formula	case	method	remark	Hill bulk modulus [GPa]	Hill shear modulus [GPa]
polar orthorhombic (Pca21) ZrO2 with B on 6.25% of the cation sites and compensating vacancies on 1.56% of the O sites	stress-free, one quasi-random Zr30B2O63 cell	r2SCAN+rVV10	not checked against measurements	199	93
t-phase ZrO2 (P42/nmc) with 18.8% Al (cation-site basis) and 4.69% compensating O vacancies (O-site basis)	σ = 0, single SQS configuration, Zr26Al6O61	r2SCAN+rVV10	not checked against measurements; the tetragonal cell is distorted, and is tetragonal only on average	181	66
Tb-doped monoclinic ZrO2 (P21/c) with Tb on 6.25% of cation sites and charge-compensating vacancies on 1.56% of O sites	σ = 0, single SQS configuration, Zr30Tb2O63	r2SCAN+rVV10	not checked against measurements	179	86
polar o-HfO2 with 6.25% of the cations replaced by La and 1.56% of the O sites left vacant as compensation	σ = 0, single SQS configuration, Hf30La2O63	PBEsol	not checked against measurements	203	101
polar o-ZrO2 with 3.12% of the cations replaced by C	σ = 0, single SQS configuration, Zr31CO64	HSE06	not checked against measurements	198	100
Hf0.5Zr0.5O2:(Lu,Nb) in the polar Pca2₁ phase, on 12.5% and 12.5% of cation sites respectively	σ = 0, single SQS configuration, Hf12Zr12Lu4Nb4O64	r2SCAN+rVV10	not checked against measurements	202	108
ZrO2:(Al,W) in the polar Pca2₁ phase, on 6.25% and 3.12% of cation sites respectively	σ = 0, single SQS configuration, Zr29Al2WO64	PBEsol	not checked against measurements; uncertain, as one strain is very soft	174	86
Sc:HfO2, monoclinic P21/c, with Sc on 6.25% of cation sites, compensating V_O on 1.56% and uncompensated V_O on 3.12% of O sites	σ = 0, single SQS configuration, Hf30Sc2O61	r2SCAN+rVV10	not checked against measurements	190	98
polar o-ZrO2 with 3.12% of the cations replaced by Si	σ = 0, single SQS configuration, Zr31SiO64	PBEsol	not checked against measurements	189	91
polar o-HfO2 with 6.25% of the cations replaced by Fe and 1.56% of the O sites left vacant as compensation	σ = 0, single SQS configuration, Hf30Fe2O63	r2SCAN	not checked against measurements	192	104
Y-substituted polar orthorhombic ZrO2 with Y on 6.25% of cation sites, having compensating vacancies on 1.56% and uncompensated vacancies on 3.12% of its O sites	σ = 0, single SQS configuration, Zr30Y2O61	r2SCAN+rVV10	not checked against measurements	199	97
polar orthorhombic (Pca21) Hf0.5Zr0.5O2 with Gd on 3.12% of the cation sites, Sc on 3.12% of the cation sites and compensating vacancies on 1.56% of the O sites	stress-free, one quasi-random Hf15Zr15GdScO63 cell	LDA	not checked against measurements	227	106
polar orthorhombic (Pca21) ZrO2 with La on 6.25% of the cation sites, Ge on 3.12% of the cation sites and compensating vacancies on 1.56% of the O sites	stress-free, one quasi-random Zr29La2GeO63 cell	r2SCAN	not checked against measurements; uncertain, as one strain is very soft	193	80
polar orthorhombic (Pca21) ZrO2 with K on 6.25% of the cation sites and compensating vacancies on 4.69% of the O sites	stress-free, one quasi-random Zr30K2O61 cell	PBEsol	not checked against measurements; a more distorted form of the stress-free polar phase is lower	178	85
polar orthorhombic (Pca21) ZrO2 with La on 12.5% of the cation sites and compensating vacancies on 3.12% of the O sites, with the dopants clustered on neighbouring sites	stress-free, Zr28La4O62 cell	PBEsol	not checked against measurements; the polar phase is strongly distorted; uncertain, as one strain is very soft	185	75
monoclinic (P21/c) Hf0.5Zr0.5O2 with Sn on 12.5% of the cation sites	stress-free, one quasi-random Hf14Zr14Sn4O64 cell	r2SCAN+rVV10	not checked against measurements	174	90